At the HSE06 level, O16 Tl1 Tm3 V4 [P-4m2, No. 115] (remark: 4f levels left out) shows a calculated band gap of 3.68 eV.
According to PBEsol, La1 Pt1 [P6_3/mmc, No. 194] has a total magnetic moment per atom of 0.00 μB per atom.
At the r2SCAN level, the (10-14) surface of Pd3B2 [R-3c] shows an E_surf of 1.52 J m⁻².
At the r²SCAN0 level, Au1 Ca7 O16 Sr8 [P-1, No. 2] shows a largest local moment of 0.39 Bohr magnetons, a spontaneous magnetization of 0.00 T and an energy advantage of parallel spin alignment over the best alternative arrangement of -1 meV per magnetic atom.